First-principles data

We ran DFT-r2SCAN on Cs2H2FI3 in Fmm2 (remark: doubtful) and found that its direction-averaged hole mass m<sub>h</sub> (harmonic mean) is 0.860 m_0. When trigonal Li1 S1 Te1 Y1 in P3m1, #156 is calculated with DFT-PBEsol (remark: without LO-TO splitting), the highest Γ-point phonon frequency is 384 cm-1.